Calculated properties

According to r²SCAN with HSE06 band edges, Li on Mg's site in MgAl2O4 spinel (space group Fd-3m) (in the growth that favours it most, with chemical potentials relative to the elements of -2.97 eV for Li and -4.97 eV for Mg) (remark: not checked against measurements) has a defect formation energy at the valence band maximum (q = -1) of 3.49 eV and an E_form (EF at midgap) of -0.10 eV.

At the r²SCAN with HSE06 band edges level, P at the Ga position (P_Ga) in rhombohedral indium gallium zinc oxide (space group R3m, No. 160) (best-case growth conditions for incorporation, μ_P = -1.35 eV and μ_Ga = -0.8 eV with the elemental standard states as zero) (remark: not checked against measurements) shows a defect formation energy at the valence band maximum (q = +2) of -3.10 eV and an E_form (EF at midgap) of -0.07 eV.